DFT results

glassy InGaZnO4, Ga atom (bonded to 5 O; 3.10 Å from the defect) at interstitial H (charge +1; as a hydroxyl; nearest metals Zn at 2.3 Å, Zn at 2.3 Å, Zn at 2.5 Å, In at 2.6 Å and Ga at 2.9 Å) | r2SCAN meta-GGA (remark: such values missed their lab check; a learned potential made the glass; the sign means little, as η is near 1) | gallium-71 quadrupolar coupling C_Q: -10.8 MHz | quadrupolar asymmetry parameter ηQ: 0.92